r2SCAN+D3(BJ)-ATM predicts that Ba2Zn2O2SeTe(11-20) (space group P3m1) (film 8.4 angstroms in thickness) has an E_vac − E_CBM of 1.8 eV.
PBEsol gives the (11-20) surface of BaCa2Br6 (space group P-31m) (14.7 Å film) an E_vac − E_CBM of 2.6 eV.
r²SCAN predicts that an arsenic dopant on a palladium site in orthorhombic palladium monosilicide (1 in every 16 substituted) has an electronic density of states near the Fermi level (within about 0.4 eV) of 0.302 states/eV per atom.
rMS-RPBEl gives a tantalum dopant on a tin site in a sheet of SnTeS4 (1 in every 12 substituted) (remark: doubtful: it includes the strain energy of another functional's geometry) a substitution energy of -1.8 eV.
PBEsol gives NbMo3Cu2Al6 (space group P3m1) an electronic density of states near the Fermi level (within about 0.4 eV) of 0.436 states/eV per atom and an E_mix (ref. Nb2CuAl3 and Mo2CuAl3, both P63/mmc) of -6.829 meV/atom.
HSE06 gives In substituting for Zn (next to 12 Zn) in PdZn7 (space group Fm-3m) (1 in 28) an electronic density of states near the Fermi level (within about 0.4 eV) of 0.249 states/eV per atom.
r2SCAN+SOC predicts that BaSr2Zn4(100) (space group Immm) (film 11.0 angstroms in thickness) has a WF of 2.9 eV.
optPBE-vdW predicts that a neutral Zr vacancy in Hf2ZrAl (space group P4/mmm) (32-atom cell) has an electronic density of states near the Fermi level (within about 0.4 eV) of 0.858 states/eV per atom.
HSE06 gives Pt5Ge (space group C2/m) (remark: doubtful: it includes the strain energy of another functional's geometry) a ΔHf of -0.3 eV per atom.
vdW-DF-cx predicts that Br substituting for Te (site 3 of 3) in GeBi4STe6 (space group P-3m1) (1 in 18) (remark: doubtful: it includes the strain energy of another functional's geometry) has a substitution energy of -0.2 eV.
r²SCAN gives TlSe-type InGaTe2(100) (film 12.4 angstroms in thickness) a calculated smallest valence-to-conduction band gap at the same k-point of 0.405 eV.
LDA predicts that Sr5N2S2 (space group C2/m) has a harmonic average of the effective mass of holes over crystal directions of 1.729 m_e.